Simulation summary

Co6VTa (Pmm2) by DFT (PBEsol) -> longitudinal acoustic velocity (polycrystalline average) 5.854 km s⁻¹, polycrystalline shear wave velocity 3.278 km s⁻¹, Debye temperature derived from elastic moduli 486.4 K
MoTi (Fd-3m) by PBEsol+SOC -> N(E) within ~0.2 eV of E_F 1.613 states/eV per atom